Calculated properties

r2SCAN+rVV10 run on α-cristobalite SiO2(101) with 4.9 F atoms per nm², ligand transfer F* + ZrCl4 → Cl* + ZrFCl3, which hands Cl to a top Si atom (originally bonded to 3 O and 1 F), 1.63 nm² slab cell finished: Bader charge of the reacting Si at the TS = 3.31 e, Bader charge of the reacting F at the TS = -0.84 e, Bader charge of the reacting Zr at the TS = 2.45 e, Bader charge of the reacting Cl at the TS = -0.71 e
r2SCAN+rVV10 run on 4H-SiC(0001) slab whose top-layer Si atoms are each capped with a single H, etch step (*C)3Si• + CH2F2(g) → (*C)3SiF + CH2F(g) (the dangling bond taking F from CH2F2), A_cell = 0.98 nm² (remark: on the hexagonally stacked one of this polytype's two terraces; charges from the smooth valence density) finished: net Bader charge on the Si atom involved in the reaction at the transition state = 2.43 e, net Bader charge on the C atom involved in the reaction at the transition state = 0.81 e, net Bader charge on the F atom involved in the reaction at the transition state = -0.67 e